First-principles data

1. ZnGdAsO [P4/nmm], neutral antisite Zn on the As sublattice, supercell of 32 atoms: DFT-PBEsol average outward movement of the atoms coordinating the defect site -0.071 Å, greatest distance moved by any host atom 0.090 Å
2. Cu$_3$PtCo$_3$ [R3m], (11$\bar{2}$0) surface, film thickness 6.4 Å: AM05 density of states within about 0.2 eV of the Fermi energy 1.085 states/eV per atom, spin polarization P close to the Fermi level -66.04 %, largest local magnetic moment (spin contribution) 1.946 μ_B
3. Cu$_6$NiPt [C2/m], (010) surface, film thickness 3.6 Å: DFT (r2SCAN) mean distance to the closest neighbouring atom 2.428 Å, z$_{max}$ − z$_{min}$ of the slab's atomic positions 1.893 Å, shortest interatomic distance 2.402 Å
4. rhombohedral Na2CaPbCl6 [R3], Br_{Cl} center (site 2 of 2), on 1 of 18 sublattice sites: WC (remark: doubtful: it includes the strain energy of another functional's geometry) ΔE$_{sub}$ 0.34 eV
5. ScHf2NbCo8 [R3m], Ir substituting for Co (site 2 of 4), 1 in 24: GAM density of states within about 0.4 eV of the Fermi energy 1.365 states/eV per atom
6. Bi$_2$PbS$_4$ [R$\bar{3}$m]: BEEF-vdW formation energy -0.49 eV atom⁻¹
7. AlNi$_8$Zr$_3$ [Cm], neutral vacancy on the Zr sublattice (next to 3 Al, 12 Ni and 1 Zr), supercell of 36 atoms: hybrid DFT (HSE06) density of states within about 0.4 eV of the Fermi energy 0.513 states/eV per atom
8. Sn$_2$Cu$_3$Ag$_3$ [P4mm], Al atom occupying a Sn lattice site (next to 4 Ag and 8 Cu), 1/8 substitution: DFT (r2SCAN) ΔE$_{sub}$ -0.62 eV